Simulation summary

Crystal  Symmetry  Case  Method  Remark  Highest Γ-point phonon frequency [cm^-1]
Ti6N  P-31m  biaxially strained by +1.5% in the (0001) plane  r2SCAN  without LO-TO splitting  544
YSc3Al2N6  P2/m  -  PBEsol  without LO-TO splitting  713